Calculated properties

formula, symmetry, case, lab value, functional, result
trigonal ordered Au2Ga0.4Al6.6N7, P3m1, (0001) facet, -, r²SCAN, surface energy γ 0.75 J/m²
tetragonal Sn4Rb2TeBr8, I4/m, -, -, HSEsol, average volume per atom 36.2 A^3/atom
rhombohedral Tc3Mo3InSe8, R3, -, -, "HSE06, on the structure from r2SCAN+rVV10", electronic contribution to the relative permittivity at the HSE06 level 15.08
rhombohedral HgCaO2, R-3m, "temperature: 300, grain: 20", -, "Boltzmann equation in PET-MAD, on a structure that the potential relaxed and DFT didn't", "coherence fraction κ_C/κ_L at 300 K (MLIP, BTE) 1.22 %; fraction of the scattering of heat-carrying phonons arising from four-phonon (4ph) processes at 300 K in a Boltzmann transport calculation with a machine learning interatomic potential (MLIP) 6.6 %; Λ_50 at 300 K (phonon BTE, MLIP) 36.6 nm; κ_L along a at 300 K (MLIP, BTE) 12.05 W/(m K); phononic thermal conductivity κ_ph parallel to the crystallographic b axis at 300 K from the BTE with a machine learning potential (MLP) 12.05 W/(m K); lattice thermal conductivity along the c axis at 300 K (BTE, MLIP) 16.57 W/(m K)"
rhombohedral SnTiF6, R-3, (11-26) facet, -, r²SCAN, valence band maximum below the vacuum level 7.47 eV
hexagonal ZrN, P63/mmc, -, ZrN (phase not stated): density = 7.09 g/cm³ (cubic), r²SCAN, density 7.24 g/cm3; decomposition energy ΔE_d (compound minus competing phases) -91 meV per atom; D(E_F) 0.10 per eV per atom
rhombohedral WB6O12, R-3, -, -, r²SCAN, shear modulus 27 GPa; elastic modulus 67 GPa
NaBaCdGaS4, I-4, -, -, r²SCAN, average volume per atom 24.7 A^3/atom